With DFT-PBEsol, we obtain for VW (space group Cmme) a density of states within about 0.2 eV of the Fermi level of 0.789 states/eV per atom, a mean Fermi velocity of 4.885 10⁵ m/s, a shear modulus (Hill average) of 109.8 GPa, a Young's modulus (Hill average) of 288.4 GPa, a Poisson's ratio (Hill average) of 0.314 and a longitudinal speed of sound in a polycrystal of 5.467 km/s.
With DFT-HSE06, we obtain for Mn₂FeZn (space group P4/mmm) (remark: doubtful: it relaxed to a cell whose proportions differ from the given one's by over 8%) a density of states within about 0.2 eV of the Fermi level of 0.264 states/eV per atom, a spin polarisation near the Fermi level of -1.55 %, a shear modulus (Hill average) of 54.85 GPa, a Young's modulus (Hill average) of 136.0 GPa, an elastic constant C11 of 139.3 GPa and an elastic constant C12 of 32.59 GPa.
Calculations on TiSTe (space group P-6m2) (on the lattice of MoSTe) with DFT (LDA) yield a density of states within about 0.2 eV of the Fermi level of 0.933 states/eV per atom.
With DFT (LDA), we obtain for VGa (space group Cmcm) (+0.75% biaxial strain in the (001) plane) a density of states within about 0.2 eV of the Fermi level of 0.600 states/eV per atom, a mean Fermi velocity of 2.715 10⁵ m/s, an energy relative to the unstrained cell of 1.186 meV/atom and a mean in-plane stress, positive in tension of 1.648 GPa.
Calculations on TiNi₃Cu₂ (space group P4/mmm) with MGGAC yield a density of states within about 0.2 eV of the Fermi level of 0.467 states/eV per atom.
Calculations on YZr₃ (space group P6₃/mmc) with AM05 yield a density of states within about 0.2 eV of the Fermi level of 0.913 states/eV per atom.
With r2SCAN-L, we obtain for rock-salt TaC a density of states within about 0.2 eV of the Fermi level of 0.317 states/eV per atom and a mean Fermi velocity of 9.433 10⁵ m/s.
With vdW-DF3-opt2, we obtain for ZrCo₂P₂ (space group P3̄m1) (+3% uniaxial strain along [11-20]) a density of states within about 0.2 eV of the Fermi level of 0.828 states/eV per atom, an energy relative to the unstrained cell of 7.110 meV/atom and a uniaxial stress, positive in tension of 5.733 GPa.
With MS-B86bl, we obtain for CsCl-type VFe (remark: doubtful) a density of states within about 0.2 eV of the Fermi level of 0.986 states/eV per atom, a mean Fermi velocity of 3.552 10⁵ m/s, a spin polarisation near the Fermi level of 36.04 % and a largest spin moment on one atom of 1.721 μB. In the lab, it shows an ordered moment of 0.9 μB (for Fe, ordered alloy, sublattice average, slight atomic disorder, neutron diffraction).
With SCAN, we obtain for TaRhCu₂ (space group I4/mmm) a density of states within about 0.2 eV of the Fermi level of 0.535 states/eV per atom and a mean Fermi velocity of 4.159 10⁵ m/s.
Calculations on VSn₂S₂Se₄ (space group P3m1) (on the lattice of TaSn2S2Se4) with DFT-HSE06 yield a density of states within about 0.2 eV of the Fermi level of 0.244 states/eV per atom, a spin polarisation near the Fermi level of 62.07 % and a largest spin moment on one atom of 1.854 μB.
Calculations on Cu₃Zn₅ (space group Cmmm) (on the lattice of Pt3Zn5) with r2SCAN+SOC yield a density of states within about 0.2 eV of the Fermi level of 0.241 states/eV per atom.
Calculations on LaYMn₂Fe₂P₄ (space group C222) with rev-vdW-DF2 yield a density of states within about 0.2 eV of the Fermi level of 0.622 states/eV per atom.
With DFT-r2SCAN, we obtain for Pd3In (space group Pm-3m) (-0.75% biaxial strain in the (111) plane) a density of states within about 0.2 eV of the Fermi level of 0.725 states/eV per atom, a mean Fermi velocity of 3.877 10⁵ m/s, an energy relative to the unstrained cell of 1.542 meV/atom and a mean in-plane stress, positive in tension of -2.096 GPa.
With DFT-HSE06, we obtain for BaLaNi₂Sb₂ (space group P3̄m1) a density of states within about 0.2 eV of the Fermi level of 0.271 states/eV per atom.
With HSE12, we obtain for MgZrIrCo (space group F-43m) (-1.5% biaxial strain in the (110) plane) a density of states within about 0.2 eV of the Fermi level of 0.055 states/eV per atom, an energy relative to the unstrained cell of 8.220 meV/atom and a mean in-plane stress, positive in tension of -5.927 GPa.
Calculations on Ti₄O₅ (space group I4/m) with TM yield a density of states within about 0.2 eV of the Fermi level of 0.463 states/eV per atom.
With DFT-r2SCAN, we obtain for Co₃AsTe₄ (space group I4̄2m) (remark: doubtful: the run may have ended in a false, metastable or unconverged electronic or spin state) a density of states within about 0.2 eV of the Fermi level of 0.910 states/eV per atom, a spin polarisation near the Fermi level of -65.04 % and a largest spin moment on one atom of 2.218 μB.
Calculations on NbMoSe2Te2 (space group P3m1) with optB88-vdW+SOC yield a density of states within about 0.2 eV of the Fermi level of 0.558 states/eV per atom and a largest spin moment on one atom of 0.036 μB.
Calculations on Sc₂TiNbGe₂ (space group P4̄m2) with DFT-HSE06 yield a density of states within about 0.2 eV of the Fermi level of 0.508 states/eV per atom.
With DFT-PBEsol, we obtain for ZrAuAl (space group P63/mmc) (-3% uniaxial strain along [11-20]) a density of states within about 0.2 eV of the Fermi level of 0.780 states/eV per atom, an energy relative to the unstrained cell of 3.915 meV/atom and a uniaxial stress, positive in tension of -3.157 GPa.
With DFT-r2SCAN, we obtain for V₂ZnN (space group P6₃/mmc) (on the lattice of Ti2ZnN) a density of states within about 0.2 eV of the Fermi level of 0.663 states/eV per atom.
Calculations on TiSb₂ (space group P4/nmm) with vdW-DF-cx yield a density of states within about 0.2 eV of the Fermi level of 0.538 states/eV per atom.
Calculations on La₄Pd₂Zn₂BC (space group I4/mmm) (+2.4% uniaxial strain along [100]) with DFT-r2SCAN yield a density of states within about 0.2 eV of the Fermi level of 0.582 states/eV per atom, an energy relative to the unstrained cell of 2.181 meV/atom and a uniaxial stress, positive in tension of 1.226 GPa.